MnCoNi6 (P4/mmm) / DFT-LDA / net magnetization 1.08 μB per atom